{"compound": "(010)-oriented Pt2Cu surface", "space_group": "Cmcm, No. 63", "system": "11.5 Å slab", "method": "rev-vdW-DF2", "surface energy per unit area [J/m²]": 2.42}
{"compound": "hexagonal PdTe", "system": "Bi replacing Te, 1/16 substitution", "method": "DFT (LDA)", "D(E) averaged from about 0.4 eV below to about 0.4 eV above EF [states/eV per atom]": 0.506}
{"compound": "(11-20)-oriented Ti4SnC2P surface", "space_group": "P-6m2, No. 187", "system": "6.3 Å slab", "method": "DFT (LDA)", "remark": "doubtful: it includes the strain energy of another functional's geometry", "surface energy per unit area [J/m²]": 2.57}
{"compound": "MgZnSe2", "space_group": "Pna21, No. 33", "method": "GAM", "calculated band gap Eg [eV]": 2.17}
{"compound": "Sr2SnO4", "space_group": "Cmce, No. 64", "system": "Ir replacing Sn, 1/4 substitution", "method": "vdW-DF2", "calculated E_gap (HOMO-LUMO) [eV]": 0.000}
{"compound": "(110)-oriented Ti5WCo4 surface", "space_group": "P4/mmm, No. 123", "system": "8.5 Å slab", "method": "hybrid DFT (HSE06)", "calculated band gap Eg [eV]": 0.00}
{"compound": "CoRh3Pt2Al8", "space_group": "Cm", "method": "r2SCAN+rVV10", "volume [Å³ per atom]": 14.4}
{"compound": "Mg4Zn3", "space_group": "P63/m", "system": "(0001) surface, 9.2 Å film", "method": "optB88-vdW", "D(E) averaged from about 0.2 eV below to about 0.2 eV above EF [states/eV per atom]": 0.340}
{"compound": "(11-20)-oriented Pt2PdNi4 surface", "space_group": "R3m, No. 160", "system": "5.3 Å slab", "method": "r2SCAN+rVV10", "D(E) averaged from about 0.2 eV below to about 0.2 eV above EF [states/eV per atom]": 0.682, "spin polarisation of the electronic states near the Fermi level [%]": -42.74, "largest local spin magnetic moment μ_spin [Bohr magnetons]": 1.273}
{"compound": "TaNi14Ga", "space_group": "P4/mmm", "system": "Mn substituting for Ni (site 1 of 5), 1 in 28", "method": "DFT (PBEsol)", "D(E) averaged from about 0.4 eV below to about 0.4 eV above EF [states/eV per atom]": 1.265, "spin polarisation of the electronic states near the Fermi level [%]": -25.71, "total spin moment ms of the cell [Bohr magnetons]": 10.91, "largest local spin magnetic moment μ_spin [Bohr magnetons]": 3.088}
{"compound": "MgScAu4Zn2", "space_group": "R-3m, No. 166", "system": "neutral Mg on the Zn site, 32-atom host supercell, chemical potentials taken from the elemental phases", "method": "optB88-vdW", "remark": "doubtful: it includes the strain energy of another functional's geometry", "ΔEf [eV]": -0.46}
{"compound": "Mg2CuInS4", "space_group": "I-42m", "method": "EV93", "remark": "doubtful", "reciprocal of the direction-averaged inverse hole effective mass [m_0]": 1.143}